Computed values

rearranged form of amorphous Al2O3 with F, then modified (O replaced by 2 F: 5.4 per nm²), recoil ejection of AlF from the surface, collective outward-normal kick to AlF including bridging ligands, 1 Al-O, 3 Al-F and 1 F-Al surface bonds, Al 2.14 Å below the highest atom, 1.11 nm² cell, 0 K
functional: r²SCAN+rVV10 on r²SCAN geometries
remark: not checked against measurements; a learned potential made the glass
neutral AlF removal energy at frozen geometry: 14.00 eV

amorphous HfO2 with 6.7 OH per nm², then modified (OH replaced by Cl: 1.7 per nm²), recoil ejection of Cl from the surface, kick along the outward normal to the Cl atom, which has 2 Cl-Hf bonds to the surface and lies 2.32 Å below the highest atom, 1.19 nm² cell at 0 K
functional: PBEsol on r²SCAN geometries
remark: not checked against measurements; a learned potential made the glass
energy to remove a neutral Cl atom to infinity without relaxation: 5.87 eV

H/Si(100)-(2×1) (1 H per dimer atom, then H → I at 5.1 nm⁻²), recoil ejection of SiI from the surface, 1.18 nm² cell, 0 K, initial velocity along the outward normal given to the whole SiI unit, which is anchored by 3 Si-Si bonds and whose Si sits 2.35 Å below the top atom
functional: PBEsol on r²SCAN geometries
remark: the same calculation in r2SCAN missed its lab check on differences between elements' cohesive energies
neutral SiI removal energy at frozen geometry: 6.12 eV

Si0.5Ge0.5(100)-2×1:H (one per dimer atom) + O (3.3 per nm²), recoil ejection of SiO2 from the surface, collective outward-normal kick to SiO2 including bridging ligands, 1 Si-Ge, 1 Si-O and 2 O-Si surface bonds, Si 2.69 Å below the highest atom, 1.22 nm² cell, 0 K
functional: r²SCAN+rVV10 on r²SCAN geometries
remark: not checked against measurements
neutral SiO2 removal energy at frozen geometry: 13.56 eV